DFT results

Calculations on an F atom (in F5W; bonded to W; accepting an H bond from O; one of 5 alike) of the adsorbed product of the step O-H* + WF6 → O-WF5* + HF on α-quartz SiO2(10-10) bearing 7.6 vicinal Si-OH per nm² (adsorbate coverage of 0.76 per nm²) with r2SCAN on r2SCAN+rVV10 geometries (remark: the product may have lower forms) yield a ground-state Bader charge of F of -0.63 e, a final-state Bader charge of F, including the core-hole charge of 0.04 e, an increase in the adsorbate's Bader electron population with the core hole (an overestimate of the charge transfer) of 0.17 and a spread of initial-state F 1s binding-energy shifts over like sites (maximum minus minimum) of 0.46 eV. Calculations on an F atom (bonded to C; one of 2 alike) of intact adsorbed CHF3 on F-terminated monoclinic HfO2(001) (7.6 bridging F/nm²) (adsorbate coverage of 0.95 per nm²) with r2SCAN on r2SCAN+rVV10 geometries (remark: one of several forms of this termination; the surface is metastable, as it has a lower form) yield a ground-state Bader charge of F of -0.66 e, a final-state Bader charge of F, including the core-hole charge of 0.09 e and an increase in the adsorbate's Bader electron population with the core hole (an overestimate of the charge transfer) of 0.07.